Simulation summary

When PtAlSbO6 in P42nm (partner: Ag(001)) is calculated with r2SCAN meta-GGA, the work of adhesion to Ag(001) by r2SCAN is 1.36 J/m², the wetting ratio with Ag(001) by r2SCAN is 0.68 and the energy of the interface with Ag(001) by r2SCAN is 1.45 J/m².
When InGaTeO6 in P42nm is calculated with r2SCAN meta-GGA, the work of adhesion to Ag(001) by r2SCAN is 1.12 J/m², the energy of the interface with Ag(001) by r2SCAN is 1.12 J/m² and the wetting ratio with Ag(001) by r2SCAN is 0.56.
We ran r2SCAN meta-GGA on CuBC4N4 in P-43m and found that its work of adhesion to Ag(001) by r2SCAN is 0.07 J/m², its energy of the interface with Ag(001) by r2SCAN is 1.22 J/m² and its wetting ratio with Ag(001) by r2SCAN is 0.03.
We ran r2SCAN meta-GGA on BaSrPbTiO6 in I-4 (partner: Ag(001)) and found that its work of adhesion to Ag(001) by r2SCAN is 1.07 J/m².